{"formula": "BaCaZnSe3", "sg": "Cm, no. 8", "xc": "MACE-MPA-0 (machine-learned potential)", "E_form [eV/atom]": -1.51}
{"formula": "Ag3P11", "sg": "Cm, no. 8", "case": "under an applied pressure of 4.5 GPa", "xc": "DFT (PBEsol)", "effective mass of electrons [m_e]": 0.42}